Simulation summary

With DFT (PBEsol), we obtain for La2NbAsO8 (I-4m2, #119) (ε_biax = +2% in the (100) plane) a lowest zone-centre optic mode frequency (negative when imaginary) of 94.83 cm^-1, a mean high-frequency relative permittivity of 3.853 and a zero-frequency electronic refractive index (directional average) of 1.963. Calculations on Ti3Mn2Fe (P4/mmm, #123) with r2SCAN meta-GGA (remark: doubtful) yield an average volume per atom of 13.6 Å3/atom.